First-principles data

Al₂O₃/Al₀.₂₅Ga₀.₇₅N(0001) interface with a nearby nitrogen vacancy (6.1 Å into the Al0.25Ga0.75N from interface 2, the N face, (000-1), of Al0.25Ga0.75N against Al2O3, at a site bonded to 4 Ga) was studied in HSE (remark: one site in one model; this method missed its lab check), where its Fermi contact coupling of 69Ga at the atom carrying the most spin, charge state 0 equals 888.6 MHz.